DFT results

An ordered monolayer of the carboxylic acid C7H5F9O2 (R-COOH → RCOO* + ½ H2, R = 1H,1H,2H,2H-perfluorohexyl) on bare Rh(111) substrate was studied in rev-vdW-DF2 (remark: this kind of calculation missed its lab check), where its surface density that minimises the energy per adsorbed molecule (2.3, 2.68 and 3.22 compared) equals 3.22 molecules/nm².